Simulation summary

PBE0-D3(BJ) gives gaseous Cr(C2H4)(CO)5 a min. d(Cr-C) (central atom–ligand) of 1.850 angstrom, a r_max(Cr–C), central atom to ligand of 2.282 angstrom, a central Cr atomic charge from intrinsic atomic orbitals of 0.37 e and a net Bader charge on the Cr center of 1.15 e.